Computed values

AlAs3Ga2In3P3 in Cm, monoclinic by DFT (PBE) (remark: doubtful: it includes the strain energy of another functional's geometry) => energy of formation -0.27 eV per atom
NbRu3Ta2 in P4/mmm, tetragonal by DFT (PBEsol) => energy of formation -0.27 eV per atom
nickel monogermanide, (001) film, about 9 Å thick, with Si for the outermost Ge by DFT (PBEsol) => work function 4.47 eV
PdAs2 in Pa-3 by DFT (PBE) => energy of formation -0.32 eV per atom